1. NaSbSe2 (space group C2/m, #12): r2SCAN calculated band gap 0.93 eV; vs measured: NaSbSe2 (Fm-3m): band gap = 1.3 eV (298 K, approximate)
2. Rh2V(010) surface (space group Pnma, #62), film 8.1 angstroms in thickness: HSE06 calculated band gap 0.00 eV
3. ordered AlTe0.25Se0.25S0.5 (space group Cm, #8): r²SCAN+D3(BJ) calculated band gap 1.50 eV
4. Ag2MgSiS4 (space group Fmm2, #42): HSE06 calculated band gap 2.67 eV
5. NiSeS (space group R-3m, #166): PBEsol+DMFT calculated band gap 0.00 eV
6. SnPd2Ti2(10-11) surface (space group R-3m, #166), film 11.1 angstroms in thickness: HSE06 calculated band gap 0.00 eV
7. wolfram (space group Pm-3n, #223): WC calculated band gap 0.00 eV; vs measured: band gap = 0 eV (β, a metal, no gap)
8. Zn6TaTi2 (space group P6/mmm, #191): HSE06 calculated band gap 0.00 eV